Calculated properties

At the r²SCAN level, a two-dimensional crystal of GaIn₃Te₂SeS shows an alloy formation energy referenced to the corresponding In₄Te₂SeS and Ga₄Te₂SeS sheets of 6.829 meV atom⁻¹.